zinc-blende InSb (F-43m) (+2.4% uniaxial strain along [001]) was studied in PBE0, where its calculated minimum direct band gap equals 0.790 eV. When unstrained InSb (sphalerite, F-43m) is measured, the band gap is 0.18 eV (at Γ).